When TiSi2 (001) [Fddd] on BeO2H2 (101) is calculated with r2SCAN+rVV10 with HSE06 band edges (remark: this method failed a lab check: a barrier's change between two metals on one substrate), the Schottky barrier Φ_n is 1.73 eV and the Schottky barrier Φ_p is 5.88 eV. When Er3Si5 on InGaAs2(001) is calculated with r2SCAN with HSE06 band edges (remark: this method failed a lab check: a barrier's change between two contacts on one III–V crystal; this method failed a lab check: a barrier's change between two nitrides or other such compounds on Si or Ge; 4f levels left out), the Schottky barrier Φ_n is -0.355 eV and the Schottky barrier Φ_p is 0.874 eV. We ran r2SCAN+rVV10 with HSE06 band edges on Pt (100) on TbN (100) (remark: this method failed a lab check: a barrier's change between two metals on one substrate; 4f levels left out) and found that its Schottky barrier Φ_n is 0.283 eV and its Schottky barrier Φ_p is 0.446 eV. When TaO2 (110) on PdSe (100) is calculated with r2SCAN+rVV10 with HSE06 band edges (remark: this method failed a lab check: a barrier's change between two metals on one substrate), the Schottky barrier Φ_n is 0.124 eV and the Schottky barrier Φ_p is 0.784 eV. When the MoS2 monolayer/Ta (110) interface is calculated with r2SCAN+rVV10 with HSE06 band edges (remark: the sheet didn't stay whole; this method failed a lab check: a barrier's change between two contacts, against spectra), the Schottky barrier Φ_n is 0.889 eV and the Schottky barrier Φ_p is 1.19 eV. When P63/mmc PtSn(10-10) on P63/mmc AgAlO2(10-10) is calculated with r2SCAN+rVV10 with HSE06 band edges (remark: this method failed a lab check: a barrier's change between two metals on one substrate), the Schottky barrier Φ_n is 0.489 eV and the Schottky barrier Φ_p is 2.39 eV. When P-3m1 Sc2C(01-11) on C2/c NdNbO4(110) is calculated with r2SCAN+rVV10 with HSE06 band edges (remark: this method failed a lab check: a barrier's change between two metals on one substrate; 4f levels left out), the Schottky barrier Φ_n is 0.645 eV and the Schottky barrier Φ_p is 4.54 eV. When HgIn (01-12) on AlSb (110) is calculated with r2SCAN+rVV10 with HSE06 band edges (remark: this method failed a lab check: a barrier's change between two metals on one substrate), the Schottky barrier Φ_n is 1.06 eV and the Schottky barrier Φ_p is 0.497 eV. We ran r2SCAN with HSE06 band edges on Ag on SiGe(001) and found that its Schottky barrier Φ_n is 0.789 eV and its Schottky barrier Φ_p is 0.245 eV. We ran r2SCAN+rVV10 with HSE06 band edges on Al (110) on Si3Ge (112) [diamond structure (110)] (remark: this method failed a lab check: a barrier's change between two metals on one substrate) and found that its Schottky barrier Φ_n is 0.615 eV and its Schottky barrier Φ_p is 0.209 eV. When the PtTe2 monolayer/Ti (0001) interface is calculated with r2SCAN+rVV10 with HSE06 band edges (remark: the sheet didn't stay whole; this method failed a lab check: a barrier's change between two contacts, against spectra), the Schottky barrier Φ_n is 1.04 eV and the Schottky barrier Φ_p is -0.389 eV. We ran r2SCAN+rVV10 with HSE06 band edges on Au (111) on BeP2 (110) (remark: this method failed a lab check: a barrier's change between two metals on one substrate) and found that its Schottky barrier Φ_n is 0.883 eV and its Schottky barrier Φ_p is 0.665 eV.